First-principles data

When tetragonal Ni₅SnSb (space group P4/mmm, No. 123) is calculated with r2SCAN, the density of states within about 0.2 eV of the Fermi level is 0.522 states/eV per atom.

When rhombohedral Pb₃Si₂ (space group R3̄m, No. 166) (lattice fixed to that of Sn₃Si₂) is calculated with LDA, the density of states within about 0.2 eV of the Fermi level is 0.102 states/eV per atom.

When SiC (space group Amm2) is calculated with HSE06, the density of states within about 0.2 eV of the Fermi level is 0.134 states/eV per atom.

When Hf5Si (space group R32) is calculated with LDA, the density of states within about 0.2 eV of the Fermi level is 0.715 states/eV per atom.

We ran r2SCAN on orthorhombic La₂CuC (space group Immm, No. 71) and found that its density of states within about 0.2 eV of the Fermi level is 0.711 states/eV per atom, its mean Fermi velocity is 3.320 10⁵ m/s, its Drude plasma energy (mean over directions) is 3.349 eV and its resistivity times mean free path, ρλ (mean over directions) is 18.93 10⁻¹⁶ Ω m².

When tetragonal MnCo₅Pt₂ (space group I4/mmm, No. 139) is calculated with PBEsol+SOC, the density of states within about 0.2 eV of the Fermi level is 1.239 states/eV per atom, the largest spin moment on one atom is 3.094 μB and the largest orbital moment on one atom, in size is 0.086 μB.

We ran HSE06 on tetragonal Nb₄Co₃Ir (space group I4/mmm, No. 139) (-1.5% strain applied along the [110] axis) and found that its density of states within about 0.2 eV of the Fermi level is 0.759 states/eV per atom, its energy relative to the unstrained cell is 0.833 meV/atom and its uniaxial stress, positive in tension is -1.285 GPa.

When MoPtNi2 (space group I-4m2) is calculated with WC, the density of states within about 0.2 eV of the Fermi level is 0.791 states/eV per atom and the mean Fermi velocity is 3.039 10⁵ m/s.

We ran HSE06 on tetragonal LaScAs (space group P4/nmm, No. 129) and found that its density of states within about 0.2 eV of the Fermi level is 0.772 states/eV per atom, its shear modulus (Hill average) is 45.43 GPa, its Young's modulus (Hill average) is 112.6 GPa, its elastic constant C11 is 120.8 GPa, its elastic constant C12 is 60.60 GPa and its elastic constant C13 is 35.88 GPa.

When rhombohedral BaSrPdGa (space group R3m, No. 160) (at 2 GPa) is calculated with HSE03, the density of states within about 0.2 eV of the Fermi level is 0.878 states/eV per atom and the mean Fermi velocity is 3.661 10⁵ m/s.

We ran r2SCAN on tetragonal Ca₃Hg₂Ga (space group P4/mmm, No. 123) (lattice fixed to that of Ca₃Ag₂Ga) and found that its density of states within about 0.2 eV of the Fermi level is 0.458 states/eV per atom.

We ran HSE12+SOC on monoclinic NbW₃Al₄ (space group Pm, No. 6) and found that its density of states within about 0.2 eV of the Fermi level is 0.271 states/eV per atom.

We ran HSE06 on triclinic RuAl₇ (space group P1̄, No. 2) and found that its density of states within about 0.2 eV of the Fermi level is 0.374 states/eV per atom.

When trigonal PtAl (space group P3m1, No. 156) is calculated with OFR2, the density of states within about 0.2 eV of the Fermi level is 0.373 states/eV per atom.

When TaPSe (space group Immm) is calculated with r2SCAN, the density of states within about 0.2 eV of the Fermi level is 0.319 states/eV per atom, the shear modulus (Hill average) is 82.38 GPa, the Young's modulus (Hill average) is 204.3 GPa, the Poisson's ratio (Hill average) is 0.240, the longitudinal speed of sound in a polycrystal is 5.119 km/s and the transverse speed of sound in a polycrystal is 2.995 km/s.

We ran HSE06 on tetragonal WMn₂Pt (space group P4/mmm, No. 123) and found that its density of states within about 0.2 eV of the Fermi level is 0.382 states/eV per atom, its spin polarisation near the Fermi level is 6.36 % and its largest spin moment on one atom is 3.359 μB.

We ran MS-PBEl on cubic NbPtCu₄ (space group F4̄3m, No. 216) (under biaxial strain of +1.6% in the (110) plane) and found that its density of states within about 0.2 eV of the Fermi level is 0.582 states/eV per atom, its energy relative to the unstrained cell is 5.315 meV/atom and its mean in-plane stress, positive in tension is 5.096 GPa.

We ran PBEsol on Au4PdIn (space group C2/m) and found that its density of states within about 0.2 eV of the Fermi level is 0.324 states/eV per atom, its Drude plasma energy (mean over directions) is 6.995 eV and its resistivity times mean free path, ρλ (mean over directions) is 10.09 10⁻¹⁶ Ω m².

We ran PBEsol on hexagonal Hf₂Sn (space group P6₃/mmc, No. 194) (remark: doubtful) and found that its density of states within about 0.2 eV of the Fermi level is 0.414 states/eV per atom.

We ran optB88-vdW on hexagonal YOs (space group P6₃/mmc, No. 194) and found that its density of states within about 0.2 eV of the Fermi level is 0.382 states/eV per atom and its mean Fermi velocity is 7.243 10⁵ m/s.

When rhombohedral Zr₂PdAl₃ (space group R3̄m, No. 166) (+1.5% strain applied along the [11̄00] axis) is calculated with PBEsol, the density of states within about 0.2 eV of the Fermi level is 0.994 states/eV per atom, the energy relative to the unstrained cell is 2.332 meV/atom and the uniaxial stress, positive in tension is 2.915 GPa.

When rhombohedral BaCuZnIn (space group R3m, No. 160) (lattice fixed to that of BaPtZnIn) is calculated with r2SCAN+rVV10, the density of states within about 0.2 eV of the Fermi level is 0.670 states/eV per atom and the mean Fermi velocity is 4.200 10⁵ m/s.

When Sc2Ti4C3 (space group C2/m) is calculated with optPBE-vdW, the density of states within about 0.2 eV of the Fermi level is 0.686 states/eV per atom.

We ran BEEF-vdW on tetragonal CuPd₂ (space group I4/mmm, No. 139) (lattice fixed to that of PtPd₂) and found that its density of states within about 0.2 eV of the Fermi level is 1.181 states/eV per atom and its mean Fermi velocity is 3.031 10⁵ m/s.